According to r²SCAN ΔSCF, the nearest metal to an H on metal at an O vacancy holding one H (charge -1; with two electrons trapped on metals) in low-density amorphous InGaZnO4 (5.53 g/cm³) (remark: not checked against measurements; a learned potential made the glass; without the cell's charged background, about 0.2 eV higher per unit of positive charge; some sites may ionize in a larger cell; most sites include a lasting rearrangement of the glass; most sites are probably less stable than at charge +1) has an average Zn 2p chemical shift at 5 zinc sites from the mean zinc binding energy in the defect-free film of 0.23 eV, a minimum Zn 2p core-level binding-energy shift over 5 Zn sites (relative to the Zn mean in the defect-free film) of -0.10 eV and a Zn 2p binding energy minus its mean over Zn atoms in the defect-free film, highest of 5 sites where the atom in question is Zn of 0.45 eV.